DFT results

formula, space group, method, atomic volume [A^3/atom]
Fe4CoPt3, I4/mmm, EAM (force field), 12